At the PBEsol (partly with r2SCAN force constants) + T-matrix and Boltzmann transport level, a P substitutional on N in AlN (isotropic average, with 1e20 neutral defects per cm³) (remark: the same calculation in r2SCAN missed its lab check) shows a lattice thermal conductivity κ_L at 300 K for a boundary mean free path of 20 nm of 28.2 W m⁻¹ K⁻¹, a lattice thermal conductivity κ_L at 300 K for a boundary mean free path of 100 nm of 59.1 W m⁻¹ K⁻¹ and a lattice thermal conductivity κ_L at 300 K for a boundary mean free path of 1000 nm of 103 W m⁻¹ K⁻¹. At the r2SCAN + T-matrix and Boltzmann transport level, a Sn substitutional on C in 4H-CSi (4H polytype, C(h) site, q = +2, no phonon-carrier scattering, defect concentration 1×10²⁰ cm⁻³, directionally averaged) (remark: this method missed its lab check on dopants that give free carriers; the defect's scattering is probably a little low; rough, as its electronic state depends on the k-points) shows a lattice thermal conductivity κ_L at 300 K for a boundary mean free path of 20 nm of 21.2 W m⁻¹ K⁻¹, a lattice thermal conductivity κ_L at 300 K for a boundary mean free path of 100 nm of 38.2 W m⁻¹ K⁻¹ and a lattice thermal conductivity κ_L at 300 K for a boundary mean free path of 1000 nm of 54.0 W m⁻¹ K⁻¹.